First-principles data

Formula  Case  Theory  Remark  Effective correlation energy U [eV]
interstitial oxygen in amorphous indium gallium zinc oxide (In:Ga:Zn = 3:1:1)  site whose relaxed geometry at charge 0 is a peroxide anion, cation neighbors In at 2.19 and 2.25 Å for one O, Zn at 2.05 Å and In at 2.23 Å for its partner  HSE06  a learned potential made the glass; not checked against measurements, and a related check on crystals missed; a single hole may be bound too weakly; one site in one model; includes a lasting rearrangement of the glass  -0.81
N-doped amorphous In-Ga-O (one N_O, In:Ga = 1:2)  on a fourfold-coordinated O site with Ga (1.89, 2.10 Å) and In (2.21, 2.24 Å) neighbors in the defect-free host  r²SCAN  a learned potential made the glass; not checked against measurements, and a related check on crystals missed; a single hole may be bound too weakly; one site in one model  -0.30